DFT results

| Compound | Case | Functional | Remark | Result |
|---|---|---|---|---|
| hydroxylated β-Ga2O3(010), with 5.8 terminal OH and 5.8 bridging OH per nm² | reaction O-H* + GaMe3 → O-GaMe2* + CH4 (first ligand exchange), 1.37 nm² cell | r2SCAN+rVV10 | this method missed its lab check on barriers | activation barrier relative to the adsorbed state 0.77 eV; energy of the transition state above the separated reactants -0.34 eV; reverse barrier from the adsorbed products 1.94 eV; overall energy barrier including desorption (largest rise from any state to a later one) 0.77 eV |
| clean (100)-oriented TiN surface | reaction Ru(chd)(CO)3 → Ru(chd)(CO)2* + CO* (Ru(chd)(CO)3 = tricarbonyl(1,3-cyclohexadiene)ruthenium), 1.16 nm² of surface per supercell | optB88-vdW//r2SCAN+rVV10 | r2SCAN+rVV10 missed its lab check on barriers | activation energy from the adsorbed state 0.60 eV; saddle-point energy relative to the isolated reactants -0.74 eV |
| β-Si3N4(0001) with 6.0 F and 6.0 NH per nm² | etch step (*N)2(*NH)SiF + HCl(g) → (*N)2SiClF···*NH2 (HCl adding across the Si-N back bond (to *NH)), 1.50 nm² cell | r2SCAN+rVV10 | this method missed its lab check on barriers | activation barrier relative to the adsorbed reactants 1.27 eV; ΔETS vs. isolated reactants 1.00 eV; activation energy of the reverse reaction 0.25 eV; overall forward barrier (maximum energy rise between any two states in reaction order) 1.27 eV |
| otherwise clean Si(001)-2×1, with one Sb atom in the nearest like top site that isn't bonded to the site | reaction H* + H* → H2(g) (recombinative desorption) at the two atoms of one dimer (Si-H and Si-H), 2.36 nm² cell | r2SCAN+rVV10 | this method missed its lab check on barriers | Ea 2.59 eV; reverse barrier from the adsorbed products 0.49 eV |
| pristine Cu(111) | reaction imidazole → C3H3N2* + H* (by C-H scission), 0.88 nm² of surface per supercell | rev-vdW-DF2//r2SCAN+rVV10 | r2SCAN+rVV10 missed its lab check on barriers | activation energy from the adsorbed state 1.19 eV; saddle-point energy relative to the isolated reactants 0.36 eV |
| Si(100)-(2×1), with one F on each dimer atom | etch step (*Si)2(*SiF)SiF + H2O(g) + H2O(g) → (*Si)2(*SiF)Si(OH) + HF(g) + H2O(g) (H2O replacing F, with a second H2O as the proton's relay), 1.18 nm² cell | HSE06-D3(BJ)//r2SCAN+rVV10 | r2SCAN+rVV10 missed its lab check on barriers; the saddle covers only part of the step | activation barrier relative to the adsorbed reactants 0.42 eV; ΔETS vs. isolated reactants -0.59 eV; reverse barrier from the adsorbed products 0.19 eV; overall energy barrier (largest increase from any state to a subsequent one, including desorption) 1.25 eV |
| otherwise clean germanium(001)-2×1, strained by −3.0% in-plane | reaction BH2* → BH* + H* (decomposition of an adsorbed fragment; the group's H moves to a surface Ge atom that is two bonds from its site, and its B atom bonds to a surface Ge atom that is bonded to its site) at the two atoms of one dimer (Ge-BH2 and Ge-H), slab model with a 2.41 nm² lateral cell | rev-vdW-DF2//r2SCAN+rVV10 | r2SCAN+rVV10 missed its lab check on barriers; the surface rearranged as it relaxed | Ea 1.53 eV; reverse reaction barrier 0.89 eV |
| GaN(10-10) clean surface | reaction NH3(g) → NH2* + H* (dissociative adsorption; NH2 goes to the Al atom and H to the N atom) at two bonded surface atoms (bare Al and bare N), slab model with a 1.32 nm² lateral cell | r2SCAN+rVV10 | this method missed its lab check on barriers | activation barrier relative to the adsorbed state 0.82 eV; energy of the transition state above the separated reactants -1.20 eV |
| OH-covered Cu2O(100) (5.6 bridging OH per nm²), a model for native Cu oxide | reaction Hf(NEtMe)4 → Hf(NEtMe)3* + NEtMe* (with further changes of bonds; Hf(NEtMe)4 = tetrakis(ethylmethylamido)hafnium), 1.43 nm² of surface per supercell | rev-vdW-DF2//r2SCAN+rVV10 | r2SCAN+rVV10 missed its lab check on barriers; a higher saddle may lie on the way; an unconfirmed saddle | activation energy from the adsorbed state 0.50 eV; saddle-point energy relative to the isolated reactants -0.62 eV |
| chlorinated (-111) surface of monoclinic HfO2, with 2.3 terminal and 6.9 bridging Cl per nm² | etch step *HfCl3 + HCl(g) → *HfCl3-Cl + H (on 1 O) (HCl splitting its H-Cl bond), periodic surface cell, 1.31 nm² in area | r2SCAN+rVV10 | not checked against measurements; includes the strain of a crowded layer | activation barrier relative to the adsorbed state 1.46 eV; ΔETS (relative to the separated reactants) 1.18 eV; Ea,rev 0.26 eV; largest cumulative energy rise between any state and a later one on the reaction pathway 1.46 eV |
| amorphous SiO2 with 4.1 OH/nm² | reaction O-H* + MoO2Br2 → O-MoO2Br* + HBr, 1.45 nm² of surface per supercell | HSE06-D3(BJ)//r2SCAN+rVV10 | r2SCAN+rVV10 missed its lab check on barriers; one patch of a glass that a learned potential made; the slab has a lower form | activation energy from the adsorbed state 1.09 eV; saddle-point energy relative to the isolated reactants -0.06 eV |
| bare Mo(110) | reaction MoCp2H2 → MoH(C5H5)2* + H* (MoCp2H2 = bis(cyclopentadienyl)dihydridomolybdenum), 1.12 nm² cell | rev-vdW-DF2//r2SCAN+rVV10 | r2SCAN+rVV10 missed its lab check on barriers; a lower path may exist; the adsorbed molecule has a nearly broken bond; the saddle may be that of another motion | activation energy from the adsorbed state 0.31 eV |